Calculated properties

Formula	Space group	Case	Functional	Result
In1 K1 S1(001)	Cmcm	12.0 Å slab	DFT (PBEsol)	ionisation energy 3.74 eV
Br2 Nb1 S2	C2/m	2D slab, 1 layer thick	HSE06+D3	calculated electronic band gap 2.70 eV